{"compound": "Se", "space_group": "C2/m", "method": "PBE", "remark": "doubtful", "density of states N(E) averaged over approximately EF ± 0.2 eV [states/eV per atom]": 0.184}
{"compound": "HfN", "space_group": "Fm-3m", "system": "on the lattice of TiN", "method": "PBE", "density of states N(E) averaged over approximately EF ± 0.2 eV [states/eV per atom]": 0.251, "⟨vF⟩ [10⁵ m/s]": 12.51, "Voigt–Reuss–Hill shear modulus [GPa]": 260.4, "modulus of elasticity (Hill average) [GPa]": 680.6, "elastic constant C11 [GPa]": 1333, "elastic constant C12 [GPa]": 214.1, "observed": "unstrained HfN (cubic, Fm-3m): shear modulus 202 GPa; unstrained HfN (fcc, Fm-3m): Young's modulus 530 GPa"}
{"compound": "MnP-type NiSi", "space_group": "Pnma, no. 62", "system": "+2.4% (001) biaxial strain", "method": "WC", "density of states N(E) averaged over approximately EF ± 0.2 eV [states/eV per atom]": 0.260}
{"compound": "alpha-Ta", "system": "-2% (001) biaxial strain", "method": "PBE", "density of states N(E) averaged over approximately EF ± 0.2 eV [states/eV per atom]": 1.337, "⟨vF⟩ [10⁵ m/s]": 5.911, "strain energy Es [meV/atom]": 12.17, "average in-plane stress (tensile positive) [GPa]": -5.176}